compound	case	method	remark	result
Ga–O bond cleavage by HF in the gallium silicate cluster model Ga(OH)2(H2O)-OSi(OH)3 in aqueous solution	3 further explicit waters, etchant at 1 mol/L, a path on which the metal first binds the new group	ωB97M-V/SMD//B3LYP-D4	this method missed its lab check; the change with temperature is unreliable; the metal has fewer neighbors than in many solids, so may react far more easily than its film; the metal may hold too few waters; ωB97M-V's barriers on metals are below measured ones; forms with a further bridge, which can be much lower, were left out	maximum Gibbs energy rise from the reactants or any minimum to a later transition state at 80 °C 30.3 kJ/mol; log10 of the pseudo-first-order Eyring rate constant per bond in s⁻¹ at 80 °C and 1 mol/L etchant 8.4
aqueous-phase scission of the silicon–oxygen bond in SiH(GeH3)2-OH (a molecular model for SiGe) by the F⁻ ion	3 further explicit waters, etchant at 1 mol/L, associative path	ωB97M-V/SMD//B3LYP-D4	this method missed its lab check; the change with temperature is unreliable; rough, as its top isn't a saddle	maximum Gibbs energy rise from the reactants or any minimum to a later transition state at 80 °C 99.5 kJ/mol; log10 of the pseudo-first-order Eyring rate constant per bond in s⁻¹ at 80 °C and 1 mol/L etchant -1.9
aqueous Si(OH)3-OSi(OH)3 + H3PO4 reaction (Si–O cleavage, SiO2 cluster model)	no further explicit waters, etchant at 1 mol/L, associative path	ωB97M-V/SMD//B3LYP-D4	this method missed its lab check; the change with temperature is unreliable	maximum Gibbs energy rise from the reactants or any minimum to a later transition state at 80 °C 87.1 kJ/mol; log10 of the pseudo-first-order Eyring rate constant per bond in s⁻¹ at 80 °C and 1 mol/L etchant 0.0; maximum Gibbs energy rise from the reactants or any minimum to a later transition state at 160 °C 103.3 kJ/mol; log10 of the pseudo-first-order Eyring rate constant per bond in s⁻¹ at 160 °C and 1 mol/L etchant 0.5
oxidation of Si(OH)3–Ge(SiH3)3 (SiGe model cluster) at the Si–Ge bond by CH3COOOH(aq)	3 further explicit waters, etchant at 1 mol/L, multistep oxidation	ωB97M-V/SMD//B3LYP-D4	this method missed its lab check; the change with temperature is unreliable; ωB97M-V's barriers for Ge and SiGe are far above those from measured etch rates	maximum Gibbs energy rise from the reactants or any minimum to a later transition state at 80 °C 86.6 kJ/mol; log10 of the pseudo-first-order Eyring rate constant per bond in s⁻¹ at 80 °C and 1 mol/L etchant 0.1
In(OH)F(H2O)–OIn(OH)2(H2O) + H3O⁺(aq) (In–O acid hydrolysis, In2O3 cluster model)	3 further explicit waters, etchant at 1 mol/L, hydrolysis	ωB97M-V/SMD//B3LYP-D4	this method missed its lab check; the change with temperature is unreliable; the metal has fewer neighbors than in many solids, so may react far more easily than its film; the metal may hold too few waters; ωB97M-V's barriers on metals are below measured ones; forms with a further bridge, which can be much lower, were left out	maximum Gibbs energy rise from the reactants or any minimum to a later transition state at 80 °C 43.3 kJ/mol; log10 of the pseudo-first-order Eyring rate constant per bond in s⁻¹ at 80 °C and 1 mol/L etchant 6.5; maximum Gibbs energy rise from the reactants or any minimum to a later transition state at 160 °C 44.9 kJ/mol; log10 of the pseudo-first-order Eyring rate constant per bond in s⁻¹ at 160 °C and 1 mol/L etchant 7.5
neutral Si–O bond hydrolysis in SiH2(GeH3)–OH (SiGe cluster model) in water	3 further explicit waters, in pure water, associative path	ωB97M-V/SMD//B3LYP-D4	this method missed its lab check; the change with temperature is unreliable	maximum Gibbs energy rise from the reactants or any minimum to a later transition state at 80 °C 102.7 kJ/mol; log10 of the Eyring rate constant per bond (s⁻¹) in pure water at 80 °C -2.3; maximum Gibbs energy rise from the reactants or any minimum to a later transition state at 160 °C 116.1 kJ/mol; log10 of the Eyring rate constant per bond (s⁻¹) in pure water at 160 °C -1.0
cleavage of the Si–O bond in the Hf silicate model cluster SiF3-OHf(OH)3 by aqueous HF in the presence of H3O⁺	3 further explicit waters, etchant at 1 mol/L, its parts already together, associative path	ωB97M-V/SMD//B3LYP-D4	this method missed its lab check; the change with temperature is unreliable; the metal has fewer neighbors than in many solids, so may react far more easily than its film; the metal may hold too few waters; forms with a further bridge, which can be much lower, were left out	maximum Gibbs energy rise from the reactants or any minimum to a later transition state at 80 °C 38.6 kJ/mol; log10 of the reaction rate per bond in 1/s from the Eyring equation at 80 °C with the preassociated etchant complex at 1 M 7.2
the aqueous cleavage of the Ti-O bond of Ti(OH)3-OTi(OH)3 (a cluster model of TiO2) by acetic acid	3 further explicit waters, etchant at 1 mol/L, a path on which the metal first binds the new group	ωB97M-V/SMD//B3LYP-D4	this method missed its lab check; the change with temperature is unreliable; rough, as its top isn't a saddle; B3LYP-D4 and ωB97M-V disagree, so the saddle may be misplaced; the metal has fewer neighbors than in many solids, so may react far more easily than its film; the metal may hold too few waters; ωB97M-V's barriers on metals are below measured ones; forms with a further bridge, which can be much lower, were left out	Gibbs energy of activation at 80 °C taken as the largest increase from the reactants or any preceding minimum on or off the reaction path 49.3 kJ/mol; log10 of the pseudo-first-order Eyring rate constant per bond in s⁻¹ at 80 °C and 1 mol/L etchant 5.6